- Ca2Si2As3Br3 (#8), (010) surface plane, 8.2 Å slab: PBEsol calculated smallest direct gap 1.128 eV